Computed values

Within r²SCAN+rVV10, Ni23Ge6Se4 [C222] (rich: Ni) is found to have a surface energy of the lowest termination of the easiest face at the Ni-rich limit of 0.05 J/m² and a work function of the lowest termination of the easiest face at the Ni-rich limit of 4.80 eV.